Calculated properties

Within r2SCAN, LaPdZn in P-62m is found to have a density of 7.89 g/cm³, an energy above competing phases of 12 meV/atom, a cohesive energy of 3.88 eV/atom and a states at Fermi level of 0.66 per eV per atom.

Within PBE, Nb6InSn in F4132 is found to have a density of 8.71 g/cm³, an energy above competing phases of 15 meV/atom, a cohesive energy of 6.00 eV/atom and a states at Fermi level of 1.91 per eV per atom.

Cr$_{2}$Ru$_{2}$C in P-3m1 was studied in r2SCAN, where its density equals 9.36 g/cm³, its energy above competing phases equals 70 meV/atom, its cohesive energy equals 5.37 eV/atom and its states at Fermi level equals 0.80 per eV per atom.

Within r2SCAN, PtSnO$_{4}$ in I4$_{1}$md is found to have a density of 9.10 g/cm³, an energy above competing phases of 18 meV/atom and a cohesive energy of 4.61 eV/atom.

Within r2SCAN, CsAuTe in Pnma is found to have a density of 6.07 g/cm³, an energy above competing phases of 16 meV/atom and a cohesive energy of 2.94 eV/atom.

Na$_{2}$TiO$_{3}$ in I4$_{1}$22 was studied in r2SCAN, where its density equals 2.79 g/cm³ and its cohesive energy equals 4.96 eV/atom. When Na2TiO3 (phase not stated) is measured, the density is 3.19 g/cm³.

Within r2SCAN+U+rVV10, Fe$_{2}$TiCl$_{6}$ in C2/m is found to have a density of 3.13 g/cm³ and an energy above competing phases of 11 meV/atom.

Within PBE, FeTa2O6 in P42/mnm is found to have a density of 8.02 g/cm³, an energy above competing phases of 32 meV/atom and a cohesive energy of 6.86 eV/atom. Experiment gives FeTa2O6 (P42/mnm) a density of 7.9 g/cm³ (tapiolite, 298 K).